Computed values

pristine InAs(110), band of the rock of CH3 bonded to N (the lower in wavenumber of 2 such; 3 modes per cell) at the reacting site after the step SiMe3(NMe2) → SiMe3* + NMe2*, cell covering 1.6 square nanometres by r²SCAN+rVV10 (remark: the product may have lower forms) → harmonic wavenumber (intensity-weighted mean) 1115 cm-1, harmonic wavenumber with D in place of H 887 cm-1
low-cristobalite SiO2(101) (single-silanol coverage: 4.9 nm⁻²), band of the C-H stretch of CH3 bonded to N (2 modes per cell) at the reacting site after the step O-HfCl3* + Me2NNH2 → O-HfCl2(NHNMe2)* + HCl (earlier: HfCl4 binds at O-H and loses Cl as HCl), cell covering 1.6 square nanometres by rev-vdW-DF2 (remark: such values missed their lab check in r2SCAN+rVV10; the product may have lower forms) → harmonic wavenumber (intensity-weighted mean) 3013 cm-1
ferroelectric orthorhombic HfO2, defect pair of an O interstitial and a Si substitutional on Hf, charge +2, at a 3-fold site of O, C1 symmetry, local vibrational mode: the 2nd highest of 4 by RPBE at r²SCAN's lattice (remark: its lab check passed, but had no case like this) → harmonic wavenumber 868 cm-1
wurtzite GaN in P63mc, defect pair of a missing N atom and a P substitutional on N, charge -1, Cs symmetry, local vibrational mode: the 3rd highest of 3, in a phonon gap by HSE06 at r²SCAN's lattice (remark: its lab check passed, but had no case like this) → harmonic wavenumber 434 cm-1
C-type Y2O3, Si substitutional on Y, charge +2, C1 but nearly C2 symmetry, local vibrational mode: the highest of 4, mainly a stretch of O-Si by PBEsol at r²SCAN's lattice (remark: its lab check passed, but had no case like this) → harmonic wavenumber 748 cm-1
adsorbate-free Ir(111), band of the umbrella of CH3 bonded to C (2 modes per cell) at the reacting site before the step ZnEt* → Zn* + Et* (earlier: ZnEt2 dissociates at its bond to Et), cell covering 1.0 square nanometres by r²SCAN+rVV10 (remark: such values missed their lab check in r2SCAN+rVV10; noisy force constants) → harmonic wavenumber (intensity-weighted mean) 1387 cm-1, harmonic wavenumber with D in place of H 1055 cm-1
adsorbate-free Al(111), band of the antisymmetric C-H stretch of CH3 bonded to Si (4 modes per cell) at the reacting site after the step SiMe3* → SiMe2* + Me* (earlier: SiMe3(NMe2) dissociates at its bond to NMe2), cell covering 1.1 square nanometres by r²SCAN+rVV10 (remark: such values missed their lab check in r2SCAN+rVV10; the product may have lower forms) → harmonic wavenumber (intensity-weighted mean) 3079 cm-1, anharmonic wavenumber (Morse estimate) 2948 cm-1, harmonic wavenumber with D in place of H 2278 cm-1
β-Si3N4(10-10) with 4.5 NH2 and 4.5 NH per nm², band of the N-H stretch of NH bonded to two Si (5 modes per cell) at the reacting site before the step N-H* + HfCl4 → N-HfCl3* + HCl, 1.3 nm² cell by rev-vdW-DF2 (remark: such values missed their lab check in r2SCAN+rVV10) → harmonic wavenumber (intensity-weighted mean) 3412 cm-1
w-AlN, defect pair of the H interstitial and a Be substitutional on Al, charge 0, C3v symmetry, local vibrational mode: the only one, mainly a stretch of N-H by HSE06 at r²SCAN's lattice → harmonic wavenumber 3583 cm-1
adsorbate-free Cu(111), band of the bend of CH bonded to two C and Cu (the 5th highest in wavenumber of 8 such; one mode per cell) at the reacting site after the step RuCp2 → Ru(C5H5)* + C5H5*, cell covering 0.9 square nanometres by DFT-PBEsol (remark: such values missed their lab check in r2SCAN+rVV10; the product may have lower forms) → harmonic wavenumber 816 cm-1
adsorbate-free Ru(0001), band of the rock of CH3 bonded to N (mixed with the antisymmetric N-C stretch of CH3 bonded to N; the 2nd highest in wavenumber of 3 such; 6 modes per cell) at the reacting site after the step Ti(NMe2)4 → Ti(NMe2)3* + NMe2*, cell covering 1.0 square nanometres by r²SCAN+rVV10 (remark: such values missed their lab check in r2SCAN+rVV10; the product may have lower forms) → harmonic wavenumber (intensity-weighted mean) 1137 cm-1, harmonic wavenumber with D in place of H 952 cm-1
zinc-blende GaP in F-43m, Si on Ga's site next to a vacancy of Ga, charge -2, Cs symmetry, local vibrational mode: the 3rd highest of 4 by DFT-r2SCAN → harmonic wavenumber 433 cm-1, harmonic wavenumber (64-site cell, one k-point) 431 cm-1, harmonic wavenumber (³⁰Si in place of ²⁸Si at the defect's Si) 426 cm-1
amorphous InGaZnO4 surface model (OH coverage = 6.9 nm⁻²), band of the Hf-O stretch of OH bonded to Hf and In (one mode per cell) at the reacting site before the step O-HfCl3* + H2O → O-HfCl2(OH)* + HCl (earlier: HfCl4 binds at O-H and loses Cl as HCl), cell covering 1.2 square nanometres by DFT-PBEsol (remark: such values missed their lab check in r2SCAN+rVV10; one small patch, and a learned potential made the glass; other bonds also changed, which the equation doesn't show) → harmonic wavenumber 609 cm-1
H-terminated Si(110) (apart from the reaction site), band of the Si-Cl stretch of Cl bonded to Si (mixed with the motion of the slab's own bonds; one mode per cell) at the reacting site after the step GaCl3(g) → GaCl2* + Cl* (at two bonded surface atoms (bare Si and bare Si)), cell covering 1.3 square nanometres by r²SCAN+rVV10 (remark: the product may have lower forms) → harmonic wavenumber 511 cm-1, harmonic wavenumber with D in place of H 511 cm-1
otherwise H-covered Ge(110), band of the bend of GeH bonded to three Ge (2 modes per cell) beside the reacting site before the step SiH4(g) → SiH3* + H* (at two bonded surface atoms (bare Ge and bare Ge)), 1.4 nm² cell by r²SCAN+rVV10 → harmonic wavenumber (intensity-weighted mean) 579 cm-1, harmonic wavenumber with D in place of H 413 cm-1
hydroxylated α-Al2O3(0001), with 15.3 bridging OH per nm², band of the Hf-O stretch of OH bonded to Hf (mixed with the motion of the slab's own bonds; 3 modes per cell) at the reacting site before the step O-H* + O-Hf(OH)3* → (O)2Hf(OH)2* + H2O (earlier: HfCl4 binds at O-H and loses Cl as HCl, then H2O replaces the grafted group's Cl with OH, releasing HCl (three times)), 1.4 nm² cell by r²SCAN+rVV10 (remark: such values missed their lab check in r2SCAN+rVV10; less sure, as it couples to atoms that were held) → harmonic wavenumber (intensity-weighted mean) 592 cm-1, harmonic wavenumber with D in place of H 553 cm-1
zinc-blende InP in F-43m, P on In's site next to Sn on In's site, charge +1, Cs symmetry, local vibrational mode: the 9th highest of 11, in a phonon gap by DFT-r2SCAN (remark: its lab check passed, but had no case like this) → harmonic wavenumber 215 cm-1
adsorbate-free Mo(110), band of the bend of SiH bonded to three Mo (the higher in wavenumber of 2 such; one mode per cell) at the reacting site before the step Cl* + SiH3* → SiH3Cl (earlier: SiH3Cl dissociates at its bond to Cl), cell covering 1.1 square nanometres by r²SCAN+rVV10 (remark: such values missed their lab check in r2SCAN+rVV10) → harmonic wavenumber 656 cm-1, harmonic wavenumber with D in place of H 482 cm-1
α-quartz GeO2 in P3121, P on Ge's site next to a vacancy of Ge, charge -1, C1 symmetry, local vibrational mode: the 2nd highest of 6 found about its light atoms, mainly a stretch of O-P by PBEsol at r²SCAN's lattice (remark: its lab check passed, but had no case like this; further local modes may be missing; may lie within the host's longitudinal optical band) → harmonic wavenumber 970 cm-1
rutile SnO2 in P42/mnm, defect pair of a Zn substitutional on Sn and a N substitutional on O, charge +2, C1 symmetry, local vibrational mode: the highest of 2 found about its light atoms by DFT-r2SCAN (remark: its lab check passed, but had no case like this) → harmonic wavenumber 1037 cm-1, harmonic wavenumber (¹⁵N in place of ¹⁴N at the defect's N) 1018 cm-1, harmonic wavenumber (¹⁸O in place of ¹⁶O at an O 1.36 Å from the defect's N) 1020 cm-1